a shorted capacitor of polar (Pca21) Hf0.5Zr0.5O2 (001) between RuAl(110) electrodes, 8 cation planes thick, ordered alloy, CsCl-type RuAl strained to fit the film, abrupt single-domain model, polarization counted from cubic fluorite, with 1/2 F added for each outermost cation at its top interface, polarized away from the top interface
functional: PBEsol on r2SCAN+rVV10 geometries
remark: not checked against measurements
n-type Schottky barrier shift at the top interface with respect to the stoichiometric case: -0.06 eV

amorphous In-Ga-Zn-O (In:Ga:Zn = 4:1:1), O atom (bonded to 3 In at 2.06 to 2.14 Å), defect-free, quenched sample 6
functional: r²SCAN
remark: such values missed their lab check; a learned potential made the glass
electric quadrupole coupling constant C_Q of the O-17 nucleus: 4.06 MHz
electric-field-gradient (EFG) asymmetry η: 0.21

α-alumina, tungsten-for-aluminum substitution, net spin 2 μB at charge -1 and 1 μB at charge -2
functional: HSE06
remark: one charge is never the lowest (negative U); a lower state was found
E(-/2-) - E_VBM: 8.06 eV
E_CBM - E(-/2-): 0.06 eV

arsenic triselenide [C2/m, No. 12], vanadium-for-arsenic substitution, on the 4i site with 6 Se neighbours at a mean 2.68 Å
functional: HSE06
remark: less sure for a partly filled d or f shell; this method missed its lab check
E(0/-) - E_VBM: 0.74 eV
E_CBM - E(0/-): 0.28 eV

monoclinic hafnium oxide [P21/c, No. 14], tungsten in an interstitial position, charge 0
functional: r²SCAN
remark: such values missed their lab check, which had only other elements; the ground state's spin is unsure; the frozen core may make Hf's shifts 10 to 20% too large
initial-state chemical shift of the hafnium 4f binding energy for one atom 3.3 Å from the centre of the defect, referenced to the perfect lattice: 0.08 eV

aqueous oxidation of the Ge-Si bond of Ge(OH)-Si at a corner of a ten-atom cage cut from silicon and capped with H, as on a (111) face, with Si elsewhere (a cluster model of SiGe) by H2O2, 3 further explicit waters, etchant at 1 mol/L, multistep oxidation
functional: PBE0-D3(BJ)/SMD//B3LYP-D4
remark: this method missed its lab check
Gibbs free energy of association of the separated reactants into the reactant complex at 25 °C: 16.4 kJ mol⁻¹
ΔG‡(TS1) relative to separated reactants (Si–O formation + 3 H transfers, 25 °C): 68.1 kJ mol⁻¹
G(INT1) − G(separated reactants) at 25 °C with the bond intact: 65.6 kJ mol⁻¹
free energy of the second transition state (Ge–Si bond breaking) relative to the isolated reactants at 25 °C: 85.7 kJ mol⁻¹
Gibbs free energy of the second intermediate (bond cleaved, nothing in its place) relative to the separated reactants at 25 °C: 66.0 kJ mol⁻¹
Gibbs energy of the third transition state relative to the separated reactants (Ge-O forms, O-O breaks and 2 H transfers, 25 °C): 84.0 kJ/mol

In-Ga-O in the amorphous phase (In:Ga at. ratio 2:1), In atom (bonded to 6 O; 3.98 Å from the defect) at an O vacancy holding one H (charge +1; as H on metal; the missing O was bonded to 4 In; nearest metals In at 2.1 Å, In at 2.1 Å, In at 2.4 Å, In at 2.5 Å and Ga at 3.4 Å)
functional: HSE06 on r2SCAN geometries
remark: such values missed their lab check, which had only other elements; a learned potential made the glass
¹¹⁵In NMR quadrupolar coupling parameter C_Q: -249 MHz

In-Zn-O in the amorphous phase (In:Zn at. ratio 1:2), O atom (bonded to 2 In and 2 Zn; 2.76 Å from the defect) at an O vacancy (charge +2; the missing O was bonded to 2 In and 2 Zn; nearest metals Zn at 2.2 Å, Zn at 2.7 Å, In at 2.8 Å, In at 3.0 Å and Zn at 3.1 Å)
functional: r²SCAN
remark: not checked against measurements; a learned potential made the glass; without the cell's charged background, about 0.2 eV higher per unit of positive charge; with the core hole its sign may differ
initial-state oxygen 1s core-electron binding energy minus its mean value in the film without defects: 0.49 eV
O 1s BE shift (initial state only, same atom, defective minus pristine): 0.17 eV

amorphous In-Ga-Zn-O (In:Ga:Zn = 5:1:6), Zn atom (bonded to 3 O and 1 H; to 4 O without the defect; 1.74 Å from the defect) at an O vacancy holding two H (charge 0; as two H on metals; the missing O was bonded to 4 Zn; nearest metals Zn at 1.9 Å, Zn at 1.9 Å, Zn at 1.9 Å, Zn at 2.2 Å and Ga at 3.5 Å)
functional: r²SCAN
remark: such values missed their lab check; a learned potential made the glass
nuclear quadrupole coupling constant C_Q of ⁶⁷Zn: -20.9 MHz
electric-field-gradient (EFG) asymmetry η: 0.25

palladium silicide [P-62m, No. 189], vacancy-mediated molybdenum diffusion, on Pd's site, paired with a vacancy of Pd
functional: r²SCAN
net atomic charge of Mo from Bader analysis, lowest-energy state: 0.62 e
magnetic moment of Mo in the lowest-energy state: 0 Bohr magnetons
relaxation volume in the lowest-energy state: -5.4 Å³
minimum Mo-Si distance in the ground state: 2.55 Å
minimum Mo-Pd distance in the ground state: 2.82 Å

tantalum disilicide [P6222, No. 180], C40 structure, in tension along [10-10], other stresses relaxed
functional: r²SCAN
bond distance r_Ta–Si (bond with the largest elongation, ε_tensile = 0%): 2.828 Å
bond distance r_Ta–Si (bond with the largest elongation, ε_tensile = 1%): 2.859 Å
bond distance r_Ta–Si (bond with the largest elongation, ε_tensile = 2.5%): 2.905 Å
bond distance r_Ta–Si (bond with the largest elongation, ε_tensile = 5%): 2.985 Å
bond distance r_Ta–Si (bond with the largest elongation, ε_tensile = 7.5%): 3.070 Å
bond distance r_Ta–Si (bond with the largest elongation, ε_tensile = 10%): 3.163 Å

reaction Co(tmeda)* → Co* + tmeda* on Si-terminated CoSi2(111) precovered with 2.7 Co per nm², 1.12 nm² cell, tmeda: tetramethylethylenediamine
functional: rev-vdW-DF2
remark: this method missed its lab check on clean surfaces' barriers; the barrier may be far too high, as the path may not begin at the reactant's lowest pose; the barrier may be far too high, as the top wasn't joined to the reactant; no saddle, as the path falls straight to the products
activation energy along the proposed path, from the adsorbed reactant: 0.96 eV
energy at the proposed path's maximum minus that of the non-interacting adsorbed products: 0.94 eV

gas-phase proton-transfer reaction HfI4 + PH3 → Hf(PH2)I3 + HI
functional: transition-state theory with Eckart tunneling on PBE0-D3(BJ)//ωB97X-D3(BJ)
remark: the same calculation in ωB97M-V missed its lab check on rates
log10 of the high-pressure-limit rate constant (cm³ molecule⁻¹ s⁻¹) at 100 °C: -29.9
log10 of the high-pressure-limit rate constant (cm³ molecule⁻¹ s⁻¹) at 200 °C: -26.2
log10 of the high-pressure-limit rate constant (cm³ molecule⁻¹ s⁻¹) at 300 °C: -23.8
log10 of the high-pressure-limit rate constant (cm³ molecule⁻¹ s⁻¹) at 400 °C: -22.0

deposition of TiSi2(s) from Ti(C6H6)2(g) and 2 SiH3CH3(g), releasing 2 C6H6(g), 2 H2(g) and 2 CH4(g)
functional: optB88-vdW//rev-vdW-DF2
remark: this method missed its lab check, putting depositions too far uphill
reaction energy (electronic): -2.13 eV
Gibbs free energy of reaction at 200 °C and 1 bar partial pressure of each gas: -3.62 eV
Gibbs free energy of reaction at 300 °C and 1 bar partial pressure of each gas: -3.93 eV
Gibbs free energy of reaction at 400 °C and 1 bar partial pressure of each gas: -4.25 eV

In-Ga-O in the amorphous phase (In:Ga at. ratio 1:2), O atom (bonded to 3 In; 3.46 Å from the defect) at an O vacancy (charge 0; the missing O was bonded to 3 Ga; nearest metals Ga at 1.5 Å, In at 2.2 Å, Ga at 2.8 Å, Ga at 2.9 Å and Ga at 3.4 Å)
functional: HSE06 on r2SCAN geometries
remark: such values missed their lab check; a learned potential made the glass
electric quadrupole coupling constant C_Q of the O-17 nucleus: 5.78 MHz

Fe-doped 2H-WS2 (P63/mmc) with 4.17% of W sites substituted (7.7×10²⁰ cm⁻³), bulk layered crystal, periodic array of neutral dopants, at the undoped r2SCAN+rVV10 lattice, site symmetry -6m2, no spin-orbit coupling
functional: r2SCAN on r2SCAN+rVV10 geometries
remark: not checked against measurements; another form is close in energy, and other methods may prefer it
calculated minimum filled-to-empty band gap E_gap of the doped material across the Brillouin-zone sampling points: 0.164 eV

reaction Ru(acac)3* → Ru(CH3C(O)CHC(CH2)O)(acac)2* + H* on Ru(0001) predosed with 5.0 CH3 per nm², 1.59 nm² cell, acac: acetylacetonate
functional: optB88-vdW//rev-vdW-DF2
remark: the same calculation in rev-vdW-DF2 missed its lab check on clean surfaces' barriers
intrinsic activation energy of the surface step, from the adsorbed reactant: 0.27 eV
ΔΔE_TS (covered − clean, each vs. gas phase): 1.55 eV

beta-silicon nitride [P63/m, No. 176], osmium-for-silicon substitution, charge -1, spin 1/2, about Cs symmetry, nucleus: Os with 5 N at 1.89 to 2.46 Å, part of the defect and with the most spin
functional: r2SCAN on HSE06 geometries
remark: transition-metal guests' couplings missed their lab check; the orbital term is left out, and may be large; the isotropic part lacks core polarization; in a test radical the isotropic part was over 25% off the all-electron value
axial part b of the ¹⁸⁹Os hyperfine interaction (A∥ = a_iso + 2b): 74.3 MHz

4H-SiC [P63mc], C on Si's site next to a vacancy of Si, in its lowest form at each charge
functional: r²SCAN
remark: the spin is unsure; not checked against measurements
Ω_rel at q = 0: -6.7 Å³
strain derivative of the formation energy in charge state 0 under tensile biaxial strain in the (001) plane: 178 meV/%
lowest slope of formation energy vs. tensile strain among defect orientations, uniaxial stress along [100], charge 0: 52 meV/%
strain sensitivity of the defect formation energy under [100] uniaxial tensile stress, signed maximum over orientations (q = 0): 81 meV/%

bulk BAs (F-43m) in which Si substitutes for 3.12% of the As (N_Si = 1.1×10²¹ cm⁻³), periodic array of neutral dopants, at the undoped r2SCAN lattice, no spin-orbit coupling
functional: HSE06 on r2SCAN geometries
remark: this method missed its lab check
optical effective mass of the undoped host at the same hole concentration in the rigid-band approximation: 0.352 m_e
unscreened ħω_p (undoped host, rigid bands, same hole concentration): 2.11 eV

a Ge dangling bond (backed by three Ge) near the interface of GeO2 on Ge(111), 0.9 Å into the Ge from interface 2, total charge 0, reaction: Ge• + H2 → Ge-H + H
functional: r2SCAN+rVV10
remark: one path at one site in one model; the released atom ends up bonded, not free; not checked against measurements
forward energy barrier: 1.37 eV
activation energy of the reverse reaction: 0.76 eV
reaction energy, ΔE: 0.61 eV

amorphous-phase GeSe2, one Ne atom, at one cell's bottleneck, centred 2.62 Å from the nearest atom of the undisturbed glass, closest contact Ne to Se 2.84 Å
functional: r2SCAN+rVV10
remark: not checked against measurements; a learned potential made the glass
overall permeation barrier along the optimal minimum-energy path (MEP) through the glass, referenced to the isolated gas species: 0.31 eV
diffusion activation energy E_D (maximum along the most favourable pathway through the glass, measured from the most stable site): 0.44 eV
ZPE-corrected minus uncorrected permeation barrier: 0.02 eV

AgCl in its bulk form [Fm-3m], etch reaction AgCl(s) + DME(g) → AgCl(DME)(g) (DME = 1,2-dimethoxyethane)
functional: RPBE//r2SCAN+rVV10
remark: only r2SCAN+rVV10 has a lab check's verdict
overall reaction energy, normalized per atom removed: 0.44 eV

In-Ga-O in the amorphous phase (In:Ga at. ratio 1:5), 12 In atoms, defect-free, quenched sample 7
functional: HSE06 on r2SCAN geometries
remark: such values missed their lab check, which had only other elements; a learned potential made the glass
mean absolute ¹¹⁵In quadrupolar coupling constant C_Q over all sites: 220 MHz
mean abs(C_Q) of ¹¹⁵In (4 sites, In–O CN = 5): 209 MHz
mean abs(C_Q) of ¹¹⁵In (6 sites, In–O CN = 6): 189 MHz